We ran DFT-r2SCAN on tetragonal Ca<sub>2</sub>SSe (space group No. 129) and found that its K/μ is 1.43, its v<sub>l</sub> is 5.80 km s⁻¹, its transverse sound velocity is 3.49 km s⁻¹, its average sound speed v<sub>avg</sub> is 3.86 km s⁻¹, its Debye temperature (Θ<sub>D</sub>) is 395 K and its amorphous limit of the lattice thermal conductivity is 0.84 W/mK.

We ran DFT-r2SCAN on orthorhombic Al<sub>6</sub>Ir<sub>5</sub>Pd (space group No. 65) (remark: metallic, and in good metals electrons carry most of the heat) and found that its K/μ is 3.95, its v<sub>l</sub> is 5.01 km s⁻¹, its transverse sound velocity is 2.18 km s⁻¹, its average sound speed v<sub>avg</sub> is 2.46 km s⁻¹, its Debye temperature (Θ<sub>D</sub>) is 307 K and its amorphous limit of the lattice thermal conductivity is 0.92 W/mK.

When monoclinic RhSc<sub>3</sub>Zr (space group No. 12) is calculated with DFT-r2SCAN (remark: metallic, and in good metals electrons carry most of the heat), the K/μ is 2.12, the v<sub>l</sub> is 5.01 km s⁻¹, the transverse sound velocity is 2.70 km s⁻¹, the average sound speed v<sub>avg</sub> is 3.01 km s⁻¹, the Debye temperature (Θ<sub>D</sub>) is 325 K and the amorphous limit of the lattice thermal conductivity is 0.76 W/mK.

We ran DFT-r2SCAN on orthorhombic Ag<sub>2</sub>CaF<sub>8</sub>Hf (space group No. 47) and found that its K/μ is 2.80, its v<sub>l</sub> is 4.45 km s⁻¹, its transverse sound velocity is 2.19 km s⁻¹, its average sound speed v<sub>avg</sub> is 2.46 km s⁻¹, its Debye temperature (Θ<sub>D</sub>) is 305 K and its amorphous limit of the lattice thermal conductivity is 0.85 W/mK.

We ran DFT-r2SCAN on ScInSeS (space group R3m) and found that its K/μ is 1.57, its v<sub>l</sub> is 3.55 km s⁻¹, its transverse sound velocity is 2.08 km s⁻¹, its average sound speed v<sub>avg</sub> is 2.31 km s⁻¹, its Debye temperature (Θ<sub>D</sub>) is 237 K and its amorphous limit of the lattice thermal conductivity is 0.51 W/mK.

When rhombohedral B<sub>4</sub>Ni (space group No. 166) is calculated with DFT-r2SCAN (remark: metallic, and in good metals electrons carry most of the heat), the K/μ is 1.50, the v<sub>l</sub> is 10.2 km s⁻¹, the transverse sound velocity is 6.08 km s⁻¹, the average sound speed v<sub>avg</sub> is 6.73 km s⁻¹, the Debye temperature (Θ<sub>D</sub>) is 1034 K and the amorphous limit of the lattice thermal conductivity is 3.3 W/mK.

We ran DFT-r2SCAN on EuRhIn (space group Pnma) (remark: metallic, and in good metals electrons carry most of the heat) and found that its K/μ is 3.09, its v<sub>l</sub> is 3.51 km s⁻¹, its transverse sound velocity is 1.67 km s⁻¹, its average sound speed v<sub>avg</sub> is 1.88 km s⁻¹, its Debye temperature (Θ<sub>D</sub>) is 198 K and its amorphous limit of the lattice thermal conductivity is 0.48 W/mK.

When monoclinic KC<sub>6</sub>HO<sub>4</sub>Cl<sub>2</sub>·2H<sub>2</sub>O (space group No. 14) is calculated with r²SCAN+rVV10, the K/μ is 2.02, the v<sub>l</sub> is 4.31 km s⁻¹, the transverse sound velocity is 2.35 km s⁻¹, the average sound speed v<sub>avg</sub> is 2.63 km s⁻¹, the Debye temperature (Θ<sub>D</sub>) is 347 K and the amorphous limit of the lattice thermal conductivity is 0.99 W/mK.

We ran DFT-r2SCAN on orthorhombic B<sub>4</sub>Mo<sub>3</sub>Ta<sub>3</sub> (space group No. 38) (remark: metallic, and in good metals electrons carry most of the heat) and found that its K/μ is 1.45, its v<sub>l</sub> is 6.86 km s⁻¹, its transverse sound velocity is 4.12 km s⁻¹, its average sound speed v<sub>avg</sub> is 4.55 km s⁻¹, its Debye temperature (Θ<sub>D</sub>) is 593 K and its amorphous limit of the lattice thermal conductivity is 1.6 W/mK.

We ran DFT-r2SCAN on tetragonal NPtTaV<sub>2</sub> (space group No. 123) (remark: metallic, and in good metals electrons carry most of the heat) and found that its K/μ is 1.74, its v<sub>l</sub> is 5.88 km s⁻¹, its transverse sound velocity is 3.35 km s⁻¹, its average sound speed v<sub>avg</sub> is 3.73 km s⁻¹, its Debye temperature (Θ<sub>D</sub>) is 469 K and its amorphous limit of the lattice thermal conductivity is 1.3 W/mK.

When tetragonal RhTa<sub>5</sub>W<sub>4</sub> (space group No. 123) is calculated with DFT-r2SCAN (remark: metallic, and in good metals electrons carry most of the heat), the K/μ is 3.18, the v<sub>l</sub> is 4.59 km s⁻¹, the transverse sound velocity is 2.16 km s⁻¹, the average sound speed v<sub>avg</sub> is 2.43 km s⁻¹, the Debye temperature (Θ<sub>D</sub>) is 283 K and the amorphous limit of the lattice thermal conductivity is 0.76 W/mK.

When Ba5Cd2Sb4O2 (space group C2/m) is calculated with r²SCAN+rVV10, the K/μ is 1.80, the v<sub>l</sub> is 3.53 km s⁻¹, the transverse sound velocity is 2.00 km s⁻¹, the average sound speed v<sub>avg</sub> is 2.22 km s⁻¹, the Debye temperature (Θ<sub>D</sub>) is 214 K and the amorphous limit of the lattice thermal conductivity is 0.44 W/mK.

We ran DFT-r2SCAN on tetragonal AlAuSrZn<sub>2</sub> (space group No. 107) (remark: metallic, and in good metals electrons carry most of the heat) and found that its K/μ is 3.03, its v<sub>l</sub> is 3.69 km s⁻¹, its transverse sound velocity is 1.77 km s⁻¹, its average sound speed v<sub>avg</sub> is 1.99 km s⁻¹, its Debye temperature (Θ<sub>D</sub>) is 214 K and its amorphous limit of the lattice thermal conductivity is 0.53 W/mK.

We ran DFT-r2SCAN on Ti2NbB4 (space group Immm) (remark: metallic, and in good metals electrons carry most of the heat) and found that its K/μ is 1.11, its v<sub>l</sub> is 9.96 km s⁻¹, its transverse sound velocity is 6.37 km s⁻¹, its average sound speed v<sub>avg</sub> is 7.00 km s⁻¹, its Debye temperature (Θ<sub>D</sub>) is 970 K and its amorphous limit of the lattice thermal conductivity is 2.7 W/mK.

We ran DFT-r2SCAN on ScMg16Al12 (space group I-43m) (remark: metallic, and in good metals electrons carry most of the heat) and found that its K/μ is 2.36, its v<sub>l</sub> is 6.31 km s⁻¹, its transverse sound velocity is 3.29 km s⁻¹, its average sound speed v<sub>avg</sub> is 3.68 km s⁻¹, its Debye temperature (Θ<sub>D</sub>) is 406 K and its amorphous limit of the lattice thermal conductivity is 0.99 W/mK.

We ran r²SCAN+rVV10 on C9H7N5 (space group P-1) and found that its K/μ is 2.65, its v<sub>l</sub> is 3.69 km s⁻¹, its transverse sound velocity is 1.85 km s⁻¹, its average sound speed v<sub>avg</sub> is 2.07 km s⁻¹, its Debye temperature (Θ<sub>D</sub>) is 288 K and its amorphous limit of the lattice thermal conductivity is 0.89 W/mK.